First-principles data

Crystal & Space group & experiment & Theory & Remark & Result \\
\hline
Li2NdCuOSeS & P4/nmm & - & HSE06 & 4f levels left out & computed band gap 3.1 eV \\
La3N4H3 & I4mm, tetragonal & - & r²SCAN & - & formation energy -1.0 eV/atom \\
ZnScAlO4(10-11) surface & R3m, rhombohedral & - & r²SCAN & - & surface energy 1.3 J/m2 \\
6H-SiC & - & SiC (cubic, F-43m): smallest direct gap = 6.0 eV (300 K) & HSE06 & - & computed least direct gap 4.12 eV \\
CrZr2VN4(11-28) surface & P63/mmc, hexagonal & - & r²SCAN & - & surface energy 1.5 J/m2 \\
Ta4Au2C3(0001) surface & P-3m1, trigonal & - & r²SCAN & - & surface energy 1.2 J/m2 \\
Mg11Ni24SnO36 & Cmmm, orthorhombic & - & r²SCAN+U & - & largest atomic moment 1.67 μB; magnetisation 0.00 T; lead of parallel spins over the best other order -75 meV per magnetic atom \\
Sr2ZnGaAsO3 & P4/nmm, tetragonal & - & r²SCAN & - & density 5.73 g/cm³; energy above competing phases -10 meV/atom; cohesive energy 4.49 eV/atom \\
MgTi2N3 & C2/m, monoclinic & - & r²SCAN & 100% if the elements aren't told apart & share of the equilibrium shape on its main form of face 67 % \\
Pr6Dy9H4O15F11 & Cm, monoclinic & - & r²SCAN & - & volume 14 Å³/atom \\
TaW2Au & P4/nmm, tetragonal & - & r²SCAN & - & density 18.61 g/cm³; cohesive energy 6.86 eV/atom; states at Fermi level 0.647 per eV per atom \\
Ni2TiIn(110) surface & Fm-3m, cubic & - & RPBE & - & adsorption energy of N by RPBE -1.31 eV; adsorption energy of O by RPBE -1.37 eV; adsorption energy of N less that of O by RPBE 0.06 eV \\